DFT results

| compound | symmetry | method | incompressibility [GPa] | expt. |
|---|---|---|---|---|
| Cs4Al2O4(O2) | P-1 | r²SCAN | 28 | - |
| cesium lead silicide Cs2PbSi | I4_1/a | r²SCAN | 13 | - |
| GaSb | Pbcm | r2SCAN+rVV10 | 41 | GaSb (zincblende, F-43m): bulk modulus = 56.3 GPa |
| lithium nickel silicide Li2NiSi | P4_2/mmc | r²SCAN | 91 | - |